Relaxed structures from a DFT study of Cd on Ga's site at the threading edge (a-type) dislocation in GaN (P63mc)

They can include metastable forms and reference structures, such as a clean host or a free molecule. Learned potentials proposed many of the starting structures, and made any amorphous part.

The defect in the dipole's cell (CdGa339N340, charge -1), relaxed in r2SCAN:
680
Lattice="27.1054 0 -0.0001 1.511 27.6512 -0.0001 0 0 10.3674" pbc="T T T"
Ga 22.867 1.613 -0.001
Ga 12.814 1.777 0.001
Ga 26.249 1.755 0
Ga 2.555 1.935 0
Ga 9.424 1.947 0.001
Ga 17.881 4.294 -0.001
Ga 4.122 4.734 0.002
Ga 7.865 4.753 0.004
Ga 19.522 7.014 0
Ga 22.721 7.036 -0.001
Ga 16.333 7.076 0
Ga 10.041 7.402 0
Ga 17.973 9.807 0.004
Ga 21.074 9.772 0.002
Ga 24.168 9.847 0.002
Ga 14.911 9.945 0.004
Ga 27.197 10.043 0.002
Ga 11.894 10.13 0.005
Ga 8.968 10.417 0
Ga 19.519 12.542 0.003
Ga 22.583 12.557 0.001
Ga 16.498 12.696 0.003
Ga 25.593 12.758 -0.001
Ga 13.499 12.891 0.005
Ga 10.527 13.124 0.004
Ga 4.452 13.267 0.001
Ga 7.514 13.287 0.003
Ga 18.059 15.432 0
Ga 15.071 15.65 0.006
Ga 12.079 15.862 0.005
Ga 2.896 15.974 0.002
Ga 9.046 16.015 0.006
Ga 5.968 16.057 0.004
Ga 16.706 18.398 0.006
Ga 13.695 18.603 0.004
Ga 1.274 18.685 0
Ga 10.619 18.748 0.006
Ga 4.377 18.797 0.003
Ga 7.504 18.817 0.005
Ga 9.106 21.544 0.003
Ga 12.314 21.45 0.003
Ga 5.887 21.559 0.001
Ga 14.147 24.077 0
Ga 10.806 24.229 0.001
Ga 7.503 24.286 0
Ga 15.93 26.68 0.003
Ga 2.441 26.842 -0.001
Ga 12.551 26.839 0.001
Ga 5.833 26.994 -0.001
Ga 9.174 26.993 0
N 17.977 9.814 1.949
N 21.078 9.777 1.946
N 24.173 9.855 1.946
N 11.876 10.143 1.95
N 27.213 10.052 1.944
N 3.036 10.376 1.926
N 8.941 10.419 1.929
N 5.988 10.65 1.904
N 19.526 12.557 1.938
N 22.575 12.575 1.935
N 16.502 12.703 1.945
N 25.585 12.77 1.938
N 13.506 12.911 1.95
N 1.437 13.066 1.937
N 10.531 13.135 1.943
N 4.438 13.293 1.932
N 7.525 13.315 1.934
N 21.039 15.285 1.918
N 18.047 15.427 1.933
N 24.026 15.464 1.925
N 26.976 15.781 1.937
N 12.084 15.878 1.948
N 2.887 15.99 1.94
N 9.055 16.031 1.945
N 5.969 16.069 1.943
N 19.573 18.109 1.905
N 22.49 18.119 1.895
N 25.368 18.495 1.929
N 13.677 18.618 1.948
N 1.287 18.696 1.94
N 4.382 18.802 1.946
N 7.507 18.822 1.949
N 23.465 21.173 1.914
N 26.582 21.343 1.942
N 2.678 21.485 1.95
N 19.524 1.537 1.963
N 16.19 1.593 1.965
N 22.864 1.583 1.965
N 26.254 1.73 1.964
N 12.811 1.753 1.967
N 2.561 1.912 1.968
N 9.418 1.928 1.969
N 5.993 2.089 1.975
N 17.881 4.281 1.961
N 21.167 4.267 1.96
N 24.477 4.339 1.961
N 14.584 4.374 1.963
N 0.733 4.496 1.964
N 11.238 4.539 1.967
N 4.168 4.708 1.974
N 7.815 4.728 1.976
N 19.524 7.009 1.956
N 22.735 7.03 1.955
N 16.322 7.075 1.957
N 25.958 7.144 1.956
N 13.119 7.213 1.959
N 2.095 7.36 1.954
N 9.89 7.414 1.957
N 5.212 7.797 1.955
N 6.78 7.808 1.956
N 14.905 9.954 1.951
N 15.078 15.675 1.95
N 16.682 18.434 1.953
N 10.617 18.758 1.95
N 15.469 21.298 1.956
N 9.104 21.54 1.956
N 12.298 21.451 1.957
N 5.894 21.553 1.954
N 21.036 23.654 1.98
N 17.506 23.901 1.967
N 24.561 23.903 1.96
N 14.129 24.066 1.962
N 27.956 24.083 1.957
N 4.197 24.225 1.959
N 10.802 24.214 1.962
N 7.503 24.271 1.961
N 19.35 26.469 1.966
N 22.725 26.474 1.97
N 15.929 26.649 1.968
N 26.145 26.641 1.963
N 2.444 26.816 1.963
N 12.548 26.819 1.966
N 5.829 26.97 1.966
N 9.176 26.971 1.968
N 18.55 21.167 2.174
Ga 19.897 19.94 2.517
Ga 22.127 19.95 2.467
Ga 17.851 0.674 2.589
Ga 21.196 0.677 2.591
Ga 14.468 0.832 2.594
Ga 24.587 0.825 2.592
Ga 0.888 1.001 2.593
Ga 11.082 1.005 2.595
Ga 4.307 1.171 2.592
Ga 7.679 1.173 2.592
Ga 16.216 3.438 2.593
Ga 19.521 3.382 2.592
Ga 22.833 3.426 2.593
Ga 12.879 3.591 2.595
Ga 26.187 3.566 2.593
Ga 2.483 3.751 2.598
Ga 9.497 3.77 2.599
Ga 5.994 3.967 2.599
Ga 17.908 6.123 2.594
Ga 21.135 6.108 2.594
Ga 14.685 6.217 2.595
Ga 24.375 6.178 2.593
Ga 0.53 6.332 2.593
Ga 11.448 6.379 2.594
Ga 3.819 6.531 2.594
Ga 8.174 6.554 2.597
Ga 19.519 8.848 2.596
Ga 16.401 8.917 2.598
Ga 22.65 8.868 2.596
Ga 25.759 8.98 2.597
Ga 13.323 9.057 2.599
Ga 1.702 9.186 2.599
Ga 10.29 9.247 2.601
Ga 4.611 9.553 2.593
Ga 7.378 9.57 2.593
Ga 17.979 11.649 2.597
Ga 21.057 11.607 2.594
Ga 24.132 11.688 2.594
Ga 14.946 11.799 2.598
Ga 27.154 11.895 2.593
Ga 11.945 11.996 2.597
Ga 3.008 12.198 2.594
Ga 8.972 12.241 2.596
Ga 5.988 12.407 2.595
Ga 19.511 14.379 2.591
Ga 22.575 14.396 2.588
Ga 16.501 14.54 2.595
Ga 25.584 14.604 2.587
Ga 13.522 14.762 2.597
Ga 1.438 14.899 2.591
Ga 10.528 14.969 2.597
Ga 4.446 15.099 2.596
Ga 7.506 15.12 2.597
Ga 21.033 17.091 2.563
Ga 18.058 17.254 2.583
Ga 24.014 17.287 2.576
Ga 15.126 17.528 2.596
Ga 26.936 17.619 2.587
Ga 12.113 17.718 2.596
Ga 2.86 17.814 2.593
Ga 5.95 17.891 2.595
Ga 9.05 17.856 2.596
Ga 16.953 20.259 2.635
Ga 25.076 20.312 2.573
Ga 13.846 20.454 2.589
Ga 28.219 20.52 2.583
Ga 4.304 20.63 2.589
Ga 10.683 20.589 2.593
Ga 7.499 20.651 2.592
Ga 19.141 22.92 2.64
Ga 22.896 22.931 2.575
Ga 15.765 23.115 2.579
Ga 26.312 23.157 2.578
Ga 2.559 23.313 2.585
Ga 12.432 23.28 2.589
Ga 5.862 23.386 2.589
Ga 9.142 23.373 2.591
Ga 21.035 25.549 2.584
Ga 17.595 25.727 2.588
Ga 24.473 25.731 2.587
Ga 14.204 25.896 2.592
Ga 27.884 25.912 2.589
Ga 4.166 26.063 2.59
Ga 7.504 26.112 2.591
Ga 10.835 26.053 2.592
N 17.912 6.128 4.548
N 21.129 6.115 4.547
N 14.709 6.218 4.547
N 24.351 6.183 4.545
N 0.45 6.324 4.542
N 11.532 6.366 4.545
N 3.563 6.49 4.524
N 8.436 6.511 4.526
N 19.516 8.842 4.541
N 16.402 8.905 4.542
N 22.645 8.862 4.539
N 13.34 9.041 4.541
N 25.744 8.968 4.537
N 1.664 9.166 4.534
N 10.331 9.223 4.537
N 4.54 9.538 4.505
N 7.453 9.555 4.506
N 17.968 11.629 4.536
N 21.057 11.592 4.533
N 24.142 11.67 4.531
N 14.938 11.781 4.54
N 27.161 11.878 4.533
N 11.94 11.975 4.541
N 3.005 12.191 4.525
N 8.978 12.234 4.529
N 5.989 12.37 4.515
N 19.499 14.345 4.522
N 22.591 14.364 4.518
N 16.493 14.524 4.534
N 25.595 14.591 4.525
N 13.512 14.74 4.541
N 1.447 14.886 4.53
N 10.52 14.956 4.538
N 4.453 15.081 4.53
N 7.499 15.102 4.532
N 21.039 17.007 4.481
N 18.086 17.242 4.514
N 24 17.279 4.503
N 15.137 17.506 4.541
N 26.926 17.607 4.529
N 12.113 17.705 4.544
N 2.858 17.804 4.535
N 9.045 17.846 4.541
N 5.947 17.884 4.539
N 21.831 19.862 4.534
N 24.944 20.301 4.53
N 13.887 20.447 4.549
N 28.181 20.519 4.541
N 4.292 20.633 4.544
N 10.692 20.588 4.549
N 7.497 20.654 4.547
N 22.866 22.962 4.549
N 26.3 23.171 4.548
N 2.555 23.331 4.549
N 17.846 0.704 4.558
N 21.2 0.708 4.558
N 14.467 0.859 4.558
N 24.588 0.856 4.555
N 0.888 1.031 4.557
N 11.082 1.031 4.559
N 4.312 1.205 4.563
N 7.673 1.206 4.564
N 19.52 3.401 4.553
N 22.832 3.447 4.553
N 16.216 3.458 4.554
N 12.886 3.607 4.556
N 26.18 3.587 4.554
N 2.471 3.766 4.562
N 9.51 3.781 4.564
N 5.994 4.027 4.575
N 20.261 19.853 4.557
N 17.1 20.233 4.598
N 19.213 22.968 4.613
N 15.777 23.131 4.551
N 12.434 23.295 4.554
N 5.86 23.401 4.551
N 9.14 23.387 4.553
N 21.038 25.595 4.561
N 17.599 25.753 4.557
N 24.472 25.76 4.555
N 14.202 25.922 4.557
N 27.884 25.941 4.553
N 4.169 26.092 4.556
N 7.503 26.135 4.556
N 10.829 26.079 4.558
Ga 4.885 7.714 5.089
Ga 7.111 7.731 5.091
Ga 16.188 1.613 5.183
Ga 19.521 1.555 5.182
Ga 22.862 1.606 5.182
Ga 12.817 1.771 5.185
Ga 26.248 1.754 5.183
Ga 2.555 1.934 5.184
Ga 9.425 1.946 5.185
Ga 5.994 2.12 5.182
Ga 17.881 4.293 5.183
Ga 21.163 4.281 5.183
Ga 14.591 4.386 5.182
Ga 24.467 4.355 5.181
Ga 0.712 4.509 5.179
Ga 11.261 4.546 5.18
Ga 4.122 4.734 5.186
Ga 7.866 4.753 5.187
Ga 19.522 7.014 5.184
Ga 22.72 7.036 5.183
Ga 16.334 7.076 5.184
Ga 25.912 7.146 5.181
Ga 13.166 7.211 5.182
Ga 1.947 7.352 5.181
Ga 10.042 7.402 5.184
Ga 17.974 9.809 5.187
Ga 21.074 9.773 5.186
Ga 24.166 9.85 5.186
Ga 14.911 9.946 5.188
Ga 27.196 10.045 5.185
Ga 11.895 10.131 5.188
Ga 3.013 10.376 5.181
Ga 8.969 10.417 5.184
Ga 5.99 10.575 5.171
Ga 19.519 12.545 5.187
Ga 22.58 12.565 5.185
Ga 16.497 12.696 5.188
Ga 25.589 12.764 5.182
Ga 13.501 12.895 5.188
Ga 1.444 13.058 5.183
Ga 10.527 13.125 5.188
Ga 4.452 13.267 5.185
Ga 7.514 13.287 5.187
Ga 21.039 15.258 5.179
Ga 18.055 15.428 5.186
Ga 24.02 15.463 5.177
Ga 15.077 15.661 5.189
Ga 26.98 15.768 5.18
Ga 12.08 15.864 5.19
Ga 2.894 15.974 5.185
Ga 9.046 16.016 5.19
Ga 5.968 16.057 5.187
Ga 19.653 18.095 5.183
Ga 22.419 18.103 5.164
Ga 16.728 18.402 5.199
Ga 25.326 18.477 5.178
Ga 13.7 18.605 5.193
Ga 1.269 18.684 5.183
Ga 10.622 18.747 5.19
Ga 4.375 18.797 5.186
Ga 7.505 18.816 5.188
Ga 18.847 21.112 5.195
Ga 23.213 21.135 5.167
Ga 15.561 21.287 5.193
Ga 26.497 21.333 5.174
Ga 12.333 21.447 5.186
Ga 2.651 21.489 5.18
Ga 9.113 21.543 5.186
Ga 5.889 21.558 5.184
Ga 21.039 23.712 5.191
Ga 17.518 23.905 5.195
Ga 24.541 23.914 5.181
Ga 14.146 24.075 5.184
Ga 27.944 24.1 5.18
Ga 4.194 24.243 5.182
Ga 10.808 24.227 5.184
Ga 7.504 24.285 5.184
Ga 19.346 26.494 5.184
Ga 22.722 26.501 5.18
Ga 15.938 26.665 5.185
Ga 26.139 26.666 5.183
Ga 2.441 26.842 5.183
Ga 12.553 26.838 5.185
Ga 5.833 26.993 5.183
Ga 9.175 26.991 5.184
N 19.523 1.536 7.147
N 16.19 1.592 7.149
N 22.865 1.583 7.147
N 26.254 1.731 7.147
N 12.811 1.753 7.149
N 17.881 4.281 7.145
N 21.166 4.267 7.144
N 24.477 4.339 7.145
N 14.584 4.374 7.147
N 0.733 4.497 7.148
N 19.524 7.009 7.139
N 22.735 7.03 7.139
N 16.322 7.075 7.141
N 25.958 7.144 7.139
N 13.119 7.213 7.143
N 2.095 7.36 7.138
N 9.89 7.414 7.141
N 5.212 7.797 7.138
N 6.78 7.808 7.14
N 17.977 9.814 7.132
N 21.078 9.777 7.13
N 24.173 9.855 7.129
N 14.905 9.954 7.135
N 11.876 10.143 7.133
N 27.214 10.051 7.128
N 3.036 10.376 7.11
N 8.942 10.419 7.112
N 5.988 10.65 7.088
N 19.527 12.557 7.121
N 22.575 12.575 7.118
N 16.503 12.703 7.129
N 25.585 12.769 7.121
N 13.506 12.911 7.132
N 1.438 13.066 7.121
N 10.531 13.135 7.127
N 4.439 13.293 7.116
N 7.526 13.315 7.118
N 21.04 15.286 7.098
N 18.049 15.428 7.119
N 24.028 15.461 7.107
N 15.078 15.675 7.131
N 26.977 15.78 7.121
N 12.085 15.878 7.132
N 2.888 15.99 7.123
N 9.056 16.032 7.128
N 5.969 16.069 7.126
N 19.579 18.108 7.091
N 22.496 18.106 7.071
N 16.686 18.415 7.123
N 25.371 18.495 7.113
N 13.681 18.619 7.135
N 1.289 18.696 7.123
N 4.384 18.802 7.129
N 7.508 18.822 7.132
N 10.618 18.758 7.134
N 18.587 21.158 7.144
N 23.495 21.185 7.09
N 15.467 21.308 7.131
N 26.591 21.344 7.123
N 2.682 21.486 7.132
N 9.106 21.54 7.138
N 12.302 21.45 7.137
N 5.896 21.553 7.137
N 17.486 23.901 7.147
N 24.567 23.907 7.145
N 14.126 24.067 7.146
N 27.959 24.084 7.14
N 4.198 24.226 7.143
N 10.801 24.214 7.146
N 7.503 24.271 7.145
N 22.726 26.476 7.149
N 15.93 26.648 7.148
N 26.147 26.643 7.146
N 2.444 26.817 7.146
N 12.547 26.82 7.149
N 2.561 1.912 7.151
N 9.417 1.929 7.153
N 5.993 2.089 7.159
N 11.238 4.539 7.15
N 4.168 4.708 7.157
N 7.815 4.728 7.159
N 21.066 23.66 7.153
N 19.351 26.464 7.155
N 5.83 26.97 7.15
N 9.176 26.971 7.151
Ga 22.171 19.943 7.635
Ga 19.939 19.943 7.695
Ga 17.851 0.673 7.775
Ga 21.198 0.679 7.774
Ga 14.467 0.831 7.778
Ga 24.588 0.826 7.775
Ga 0.889 1.001 7.777
Ga 11.082 1.005 7.779
Ga 4.307 1.171 7.775
Ga 7.679 1.173 7.776
Ga 16.216 3.438 7.777
Ga 19.521 3.382 7.776
Ga 22.833 3.426 7.776
Ga 12.878 3.591 7.778
Ga 26.187 3.567 7.777
Ga 2.484 3.751 7.781
Ga 9.497 3.77 7.782
Ga 5.994 3.967 7.782
Ga 17.908 6.123 7.778
Ga 21.135 6.108 7.777
Ga 14.685 6.217 7.778
Ga 24.375 6.178 7.777
Ga 0.53 6.332 7.776
Ga 11.448 6.379 7.778
Ga 3.819 6.531 7.778
Ga 8.174 6.554 7.78
Ga 19.519 8.848 7.78
Ga 16.401 8.917 7.782
Ga 22.65 8.868 7.779
Ga 25.759 8.98 7.78
Ga 13.323 9.058 7.783
Ga 1.702 9.186 7.782
Ga 10.29 9.247 7.784
Ga 4.611 9.553 7.777
Ga 7.378 9.57 7.777
Ga 17.979 11.649 7.78
Ga 21.058 11.607 7.777
Ga 24.133 11.688 7.777
Ga 14.946 11.8 7.782
Ga 27.154 11.894 7.776
Ga 11.945 11.996 7.781
Ga 3.008 12.198 7.777
Ga 8.973 12.241 7.78
Ga 5.988 12.407 7.779
Ga 19.513 14.379 7.774
Ga 22.575 14.396 7.77
Ga 16.502 14.541 7.779
Ga 25.586 14.601 7.771
Ga 13.523 14.761 7.78
Ga 1.439 14.898 7.775
Ga 10.529 14.969 7.781
Ga 4.447 15.099 7.78
Ga 7.507 15.12 7.781
Ga 21.039 17.09 7.758
Ga 18.065 17.255 7.779
Ga 24.02 17.282 7.76
Ga 15.128 17.524 7.786
Ga 26.94 17.618 7.771
Ga 12.114 17.719 7.781
Ga 2.862 17.814 7.776
Ga 5.951 17.891 7.778
Ga 9.051 17.857 7.78
Ga 16.953 20.248 7.771
Ga 25.092 20.314 7.762
Ga 1.12 20.52 7.767
Ga 13.848 20.455 7.78
Ga 4.306 20.63 7.772
Ga 10.685 20.589 7.776
Ga 7.5 20.651 7.775
Ga 22.906 22.93 7.768
Ga 19.161 22.951 7.768
Ga 15.758 23.117 7.777
Ga 26.316 23.158 7.763
Ga 2.56 23.313 7.769
Ga 12.43 23.28 7.773
Ga 5.862 23.386 7.773
Ga 9.141 23.373 7.774
Ga 21.043 25.552 7.778
Ga 17.591 25.725 7.781
Ga 24.475 25.734 7.771
Ga 14.203 25.897 7.776
Ga 27.885 25.913 7.772
Ga 4.166 26.064 7.773
Ga 7.504 26.112 7.774
Ga 10.835 26.053 7.775
N 17.847 0.714 9.741
N 21.209 0.723 9.741
N 14.46 0.871 9.741
N 24.59 0.858 9.739
N 0.889 1.032 9.741
N 11.08 1.033 9.743
N 4.312 1.206 9.746
N 7.672 1.207 9.747
N 19.521 3.404 9.737
N 16.216 3.461 9.738
N 22.835 3.453 9.736
N 12.883 3.611 9.739
N 26.181 3.587 9.737
N 2.471 3.767 9.745
N 9.509 3.782 9.747
N 17.912 6.129 9.731
N 21.129 6.116 9.73
N 14.708 6.219 9.731
N 24.352 6.185 9.729
N 0.451 6.323 9.726
N 11.531 6.368 9.729
N 3.563 6.49 9.707
N 8.436 6.511 9.709
N 19.516 8.841 9.724
N 16.402 8.905 9.725
N 22.645 8.861 9.723
N 13.34 9.041 9.725
N 25.745 8.966 9.72
N 1.665 9.165 9.717
N 10.331 9.222 9.721
N 4.54 9.538 9.688
N 7.453 9.555 9.69
N 17.967 11.627 9.719
N 21.057 11.589 9.716
N 24.146 11.665 9.715
N 14.938 11.78 9.724
N 27.164 11.875 9.716
N 11.938 11.972 9.724
N 3.006 12.191 9.709
N 8.977 12.233 9.712
N 5.989 12.37 9.699
N 19.5 14.34 9.705
N 22.599 14.352 9.701
N 16.496 14.524 9.718
N 25.604 14.582 9.709
N 13.506 14.731 9.725
N 1.45 14.885 9.714
N 10.518 14.954 9.722
N 4.454 15.081 9.713
N 7.498 15.102 9.716
N 21.063 16.98 9.671
N 18.096 17.251 9.709
N 24.028 17.257 9.687
N 15.119 17.48 9.728
N 26.936 17.605 9.712
N 12.106 17.702 9.727
N 2.861 17.804 9.719
N 9.042 17.846 9.725
N 5.947 17.883 9.722
N 20.387 19.778 9.669
N 21.925 19.804 9.66
N 16.933 20.162 9.684
N 24.962 20.301 9.717
N 13.846 20.45 9.736
N 28.186 20.52 9.725
N 4.293 20.634 9.728
N 10.679 20.589 9.732
N 7.493 20.654 9.73
N 22.867 22.961 9.74
N 15.78 23.134 9.747
N 19.253 23.223 9.671
N 26.302 23.173 9.732
N 2.556 23.332 9.733
N 12.43 23.298 9.739
N 5.859 23.402 9.735
N 9.138 23.388 9.737
N 21.069 25.642 9.749
N 17.58 25.794 9.744
N 24.477 25.763 9.739
N 14.199 25.926 9.741
N 27.886 25.942 9.737
N 4.17 26.093 9.739
N 7.502 26.136 9.74
N 10.827 26.081 9.741
N 5.994 4.028 9.759
Ga 4.885 7.714 10.272
Ga 7.111 7.731 10.275
Ga 22.45 18.075 10.347
Ga 23.216 21.12 10.344
Ga 16.187 1.616 10.366
Ga 19.524 1.559 10.365
Ga 5.994 2.121 10.365
Ga 21.164 4.283 10.366
Ga 14.59 4.387 10.365
Ga 24.469 4.357 10.365
Ga 0.712 4.509 10.363
Ga 11.26 4.548 10.364
Ga 25.913 7.146 10.365
Ga 13.166 7.211 10.366
Ga 1.948 7.351 10.365
Ga 3.013 10.375 10.365
Ga 5.99 10.575 10.355
Ga 1.445 13.057 10.366
Ga 21.045 15.241 10.365
Ga 24.029 15.45 10.361
Ga 26.982 15.766 10.363
Ga 19.684 18.104 10.354
Ga 25.337 18.475 10.36
Cd 18.837 21.169 10.361
Ga 15.538 21.273 10.365
Ga 26.504 21.334 10.359
Ga 2.654 21.49 10.365
Ga 21.026 23.752 10.361
Ga 17.543 23.936 10.363
Ga 24.539 23.913 10.362
Ga 27.945 24.101 10.363
Ga 4.194 24.244 10.366
Ga 19.348 26.501 10.358
Ga 22.734 26.519 10.366
Ga 26.141 26.667 10.366
